r2SCAN+SOC run on GaAsO3 (space group R3m) finished: r²SCAN bandgap including SOC = 3.41 eV